Simulation summary

Calculations on the reaction RhCl3* + AlH2* → AlH2Cl* + RhCl2* on Rh(111) with harmonic transition-state theory on optB88-vdW//rev-vdW-DF2 (remark: the same calculation in rev-vdW-DF2 missed its lab check on barriers; a bond is so stretched that an adsorbate may be little more than its pieces; only an estimate, as no saddle converged) yield a log10 of the forward rate constant in s⁻¹ (200 °C, per site at unit coverages) of 11.3, a log10 of the forward rate constant in s⁻¹ (300 °C, per site at unit coverages) of 11.5, a log10 of the forward rate constant in s⁻¹ (400 °C, per site at unit coverages) of 11.6 and a log10 of the backward rate constant in s⁻¹ (300 °C, per site at unit coverages) of 4.0. Calculations on Zr on Hf's site in monoclinic HfO2 [P21/c] with r²SCAN (remark: the spin is unsure) yield a unpaired electrons (charge 0) of 0.0, a unpaired electrons (charge -1) of 1, a unpaired electrons (charge -2) of 0.0 and a local moment on the Zr atom (charge -1, in its PAW sphere) of 0.39 μB. With r2SCAN+rVV10//rev-vdW-DF2, we obtain for the reaction CCHCHC(C)C* → CCHCHCC* + C* on Ir(211) (remark: not checked against measurements) a reaction energy (each species adsorbed separately) of -0.33 eV. With optB88-vdW//r2SCAN+rVV10, we obtain for the reaction MeSH → SMe* + H* (by S-H scission, opening one of the surface's Si-N bonds; MeSH = methanethiol) on a-Si3N4 with an areal density of 4.3 per nm² for NH2 and 4.3 per nm² for NH (1.16 nm² cell) (remark: not checked against measurements; its edge-sharing tetrahedra may be unusually reactive; one patch of a glass that a learned potential made; the slab has a lower form) a reaction energy (from the separated reactants to the adsorbed products) of -0.55 eV. Calculations on the reaction C2H5S* → C2H5* + S* at a full inhibitor layer of diethyl sulfide (bound by Et2S → C2H5S* + C2H5*; 2.7 per nm²) on bare W(110) slab (1.48 nm² cell) with RPBE//r2SCAN+rVV10 (remark: r2SCAN+rVV10 missed its lab check on layers' densities and losses; the products may lie far above their lowest places) yield a reaction energy (to the adsorbed products) of -0.46 eV. Calculations on N(CH3)2/t-MoSi2(112), Si-terminated surface (1.24 nm² cell) with rev-vdW-DF2 yield a work function (3.2 per nm²) of 3.81 eV, a mean Bader charge per adsorbate (3.2 per nm²) of -0.74 e, a work function (4.0 per nm²) of 3.76 eV, a mean Bader charge per adsorbate (4.0 per nm²) of -0.75 e, a work function (4.8 per nm²) of 3.73 eV and a mean Bader charge per adsorbate (4.8 per nm²) of -0.74 e. With r2SCAN-D4//ωB97X-D3(BJ), we obtain for the electron-attachment-induced cleavage of vapor-phase ZrHF3 into neutral ZrF3 and the atomic hydrogen anion (remark: not checked against measurements) a thermochemical threshold energy at 0 K of 2.36 eV. With r2SCAN+rVV10, we obtain for a free-standing rutile (P42/mnm) GeO2(110) slab with 4 cation layers (2×1 cell, with 1 H2O taken up on each face per 36 Å² cell) (remark: not checked against measurements) a mean bond length in cation layer 1 (counted from the surface, mean of both faces) of 1.883 Å and a mean bond length in cation layer 2 (counted from the surface, mean of both faces) of 1.888 Å.